{"compound": "F2Mn", "space_group": "Pca21", "method": "r2SCAN+U", "density [g/cm³]": 4.35, "energy above competing phases [meV/atom]": 7, "expt.": "F2Mn (P42/mnm): density = 3.98 g/cm³ (given as specific gravity)"}
{"compound": "F2KNb2O4", "space_group": "P3221", "method": "DFT-r2SCAN", "root-mean-square Fermi velocity [10⁵ m/s]": 4.56, "plasma frequency along a [eV]": 3.19, "plasma frequency along b [eV]": 3.19, "plasma frequency along c [eV]": 3.12}